Calculated properties

At the DFT-PBEsol level, ordered AlP₀.₅As₀.₅ [P3m1] (under +2.4% shear between [11̄00] and [0001]) (remark: without LO-TO splitting) shows a highest zone-center phonon frequency of 412 cm-1.